Simulation summary

CsMoBr₆ in R-3m, no. 166 | AM05 (remark: doubtful: it includes the strain energy of another functional's geometry) | formation energy from the elements: -1.14 eV/atom